## Cr2MnPbSe6 (R3)
MACE-MPA-0 (machine-learned potential) results
bulk modulus K: 53 GPa

## Hf2Se3 (C2/m)
SevenNet-0 (machine-learned potential) results
bulk modulus K: 63 GPa

## Al3AsBP3 (P3m1)
PBEsol+D3(BJ) results
bulk modulus K: 95 GPa

## PdRuSb (F-43m)
HSE06 results
bulk modulus K: 169 GPa

## Ir7Ge (Fm-3m)
SevenNet-l3i5 (machine-learned potential) results
bulk modulus K: 336 GPa

## Cr5Re (Cmmm)
SevenNet-l3i5 (machine-learned potential) results
bulk modulus K: 228 GPa

## FeCoPd5 (R3m)
PET-OMat-S (machine-learned potential) results
bulk modulus K: 156 GPa

## Ba2UCoS6 (Fm-3m)
PBEsol results
bulk modulus K: 82 GPa

## Cd3Mg3SSe5 (P3m1)
PET-OMat-S+D3(BJ) (machine-learned potential) results
bulk modulus K: 50 GPa

## Hf2NbTe6 (C2/m)
r2SCAN+D3(BJ) results
bulk modulus K: 28 GPa

## KNaNb2S6 (Cm)
MACE-MPA-0 (machine-learned potential) results
bulk modulus K: 35 GPa

## IrOs2 (C2/m)
PET-OMat-S (machine-learned potential) results
bulk modulus K: 362 GPa